compound & space group & system & functional & remark & result \\
\hline
Bi$_3$YSe$_4$ & Pm-3m & - & PBEsol & doubtful: the cell and its end members may not have kept one structure & formation energy referenced to the Fm-3m phases of BiSe and YSe 80.24 meV/atom \\
NiAl5 & P2/m & - & PET-OMat-S (machine-learned potential) & - & E$_{form}$ -0.1 eV per atom \\
Ta$_2$O$_5$ & - & film, in (010) orientation,, about 13 Å thick & PBE & - & unit cell dimension a 3.871 Å; cell parameter along the b axis 3.891 Å; nearest-neighbor distance averaged over all atoms 1.943 Å; thickness excluding van der Waals radii 11.11 Å \\
Heusler Fe$_2$MnSi & - & (110)-oriented surface, 5.8 Å film & LDA & - & surface formation energy 2.9 J/m² \\
1T-CrTe2 & P-3m1 & sheet, 1 layer & LDA & - & calculated band-gap energy 0.0 eV \\
In & - & film, in (100) orientation,, about 8 Å thick & PBE & doubtful & density of states within about 0.2 eV of the Fermi energy 0.373 states/eV per atom \\
Zn$_3$Ge & I4/mmm & (100)-oriented surface, 4.0 Å film & PBE & - & WF 4.3 eV \\
InNi$_4$Sb & P-6m2 & - & PET-OMat-S (machine-learned potential) & - & E$_{form}$ -0.1 eV per atom \\
AgLaOS & P4/nmm & (100)-oriented surface, 12.3 Å film & PBE & - & conduction band minimum below the vacuum level 2.9 eV \\
CoFe2 & Cmmm & (010) surface, 11.8 Å film & MEAM (force field) & - & surface formation energy 2.4 J/m² \\
tetragonal LaC$_2$ & I4/mmm & point defect Y$_\text{La}$, 1 in 8 & PBEsol & - & unit cell dimension a 3.859 Å; lattice parameter c 6.483 Å; average distance from the dopant site to its 10 nearest neighbors 2.687 Å; relative change in volume per atom -2.247 % \\
TiNbRu2 & P4/mmm & (110) surface, 4.4 Å film & PBE & - & WF 4.3 eV \\